{"compound": "NiCu2", "space_group": "Fm-3m", "system": "Pt substituting for Ni, 1 in 8", "method": "PET-OMat-S+D3(BJ) (machine-learned potential)", "substitution energy [eV]": -0.30}
{"compound": "(11-20)-oriented GeSi2 surface", "space_group": "P3m1, trigonal", "system": "3.9 Å film, hydrogen-capped", "method": "DFT-LDA", "electron affinity (EA) [eV]": 3.16}
{"compound": "CuAu-ordered AlGaN2", "space_group": "P-4m2, tetragonal", "system": "Si_N center, 1 in 16", "method": "DFT-LDA", "net μ_spin per cell [μ_B]": 0.999, "largest local magnetic moment (spin contribution) [μ_B]": 0.197}
{"compound": "(11-20)-oriented Al2PSb surface", "space_group": "P3m1, trigonal", "system": "6.1 Å film", "method": "HSE06@PBE", "electron affinity (EA) [eV]": 4.28}
{"compound": "TiMoS2Se2", "space_group": "P3m1", "system": "F substituting for S (next to 3 Mo), 1 in 8", "method": "DFT-LDA", "remark": "doubtful: it includes the strain energy of another functional's geometry", "substitution energy [eV]": -0.46}
{"compound": "Sn2GeSiO8", "space_group": "Pmmm, orthorhombic", "system": "Ge_Sn^{0} center (site 1 of 2), 24-atom cell", "method": "PBEsol+D3(BJ)", "calculated width of the largest electronic gap close to EF [eV]": 0.484, "calculated HOMO-LUMO gap [eV]": 0.484}
{"compound": "(100)-oriented IrPtGeSi surface", "space_group": "Pmn2_1, orthorhombic", "system": "10.8 Å film", "method": "DFT (r2SCAN)", "D(E) averaged from about 0.2 eV below to about 0.2 eV above EF [states/eV per atom]": 0.344}
{"compound": "Ag-Ni-Sn compound Ag2Ni3Sn2", "space_group": "Cm, monoclinic", "system": "(010) surface plane, 8.0 Å film", "method": "DFT (r2SCAN)", "D(E) averaged from about 0.2 eV below to about 0.2 eV above EF [states/eV per atom]": 0.583}
{"compound": "indium aluminum oxide In3AlO6", "space_group": "R3, rhombohedral", "system": "Vac_In^{0} center (site 2 of 3), 40-atom cell", "method": "DFT (PBEsol)", "net μ_spin per cell [μ_B]": 3, "largest local magnetic moment (spin contribution) [μ_B]": 0.488}
{"compound": "molybdenum aluminum chromium nitride Mo4AlCrN6", "space_group": "R3, rhombohedral", "method": "MS2", "remark": "doubtful: the cell and its end members may not have kept one structure", "energy relative to the composition-weighted average of Mo2CrN3 and Mo2AlN3 in their R32 forms [meV/atom]": -6.596}
{"compound": "(110)-oriented B2 ruthenium aluminide surface", "space_group": "Pm-3m, cubic", "system": "6.3 Å film", "method": "DFT (r2SCAN)", "electron work function [eV]": 4.74}
{"compound": "Sn2S3Se", "system": "Ge_Sn center (next to 5 S and 1 Se) in a sheet, 1 in 12", "method": "DFT (r2SCAN)", "electron affinity (EA) [eV]": 5.24}
{"compound": "Si5Ge3", "space_group": "P-43m", "method": "MACE-MPA-0 (machine-learned potential)", "volume per atom [Å³ per atom]": 21.4}
{"compound": "CdHgSSe", "space_group": "P3m1, trigonal", "method": "Stillinger-Weber (force field)", "VRH shear modulus G [GPa]": 28.42, "Hill-averaged Young's modulus [GPa]": 73.17, "elastic stiffness coefficient c11 [GPa]": 96.49, "elastic stiffness coefficient c12 [GPa]": 38.15, "elastic stiffness coefficient c13 [GPa]": 35.97, "elastic stiffness coefficient c33 [GPa]": 103.4}
{"compound": "NiCu3", "space_group": "Pmmm", "system": "(110) surface, 8.2 Å film", "method": "DFT (PBEsol)", "average nearest-neighbor distance ⟨dNN⟩ [Å]": 2.465, "distance between the top and bottom atomic planes of the slab [Å]": 6.166, "shortest interatomic contact [Å]": 2.424}
{"compound": "LaAu", "space_group": "Cmcm", "system": "(010) surface, 5.7 Å film", "method": "SevenNet-0 (machine-learned potential)", "surface energy σ [J/m^2]": 0.41}
{"compound": "Sb4SSe3I4", "space_group": "Pm, monoclinic", "system": "Cl_Se center (site 2 of 3), 1 in 6", "method": "PBE+D3(BJ)", "calculated width of the largest electronic gap close to EF [eV]": 1.273, "calculated HOMO-LUMO gap [eV]": 0.000}
{"compound": "ZnS (zinc sulphide)", "space_group": "R3m, rhombohedral", "system": "(11-20) surface plane, 5.8 Å film", "method": "PET-MAD-S 1.6 (machine-learned potential)", "surface energy σ [J/m^2]": 0.56}
{"compound": "(010)-oriented In4O3Te3 surface", "space_group": "Cm, monoclinic", "system": "8.3 Å film", "method": "DFT-LDA", "valence band maximum below the vacuum level [eV]": 5.52}
{"compound": "diamond cubic Si", "space_group": "Fd-3m", "system": "(001) surface, 14.9 Å film, hydrogen-capped", "method": "HSE06@PBE", "calculated Eg (direct) [eV]": 1.592, "experiment": "bulk Si (diamond, Fd-3m): smallest direct gap = 3.4 eV (approximate)"}
{"compound": "WSSe", "space_group": "P3m1, trigonal", "system": "Vac_S^{0} center (site 2 of 4), 36-atom cell, from the pure elements", "method": "PBE+D3(BJ)", "E_f [eV]": 3.62}
{"compound": "(10-10)-oriented L1₁-ordered PtCu surface", "system": "3.9 Å film", "method": "DFT (PBEsol)", "calculated energy band gap [eV]": 0.00}
{"compound": "BiSbTe3", "space_group": "C2/m", "method": "hybrid DFT (HSE06)", "calculated Eg (direct) [eV]": 0.277}
{"compound": "magnesium zinc oxide MgZn3O4", "space_group": "Pm-3m, cubic", "method": "DFT (r2SCAN)", "remark": "doubtful: it includes the strain energy of another functional's geometry", "energy relative to the composition-weighted average of MgO and ZnO in their Fm-3m forms [meV/atom]": -4.172}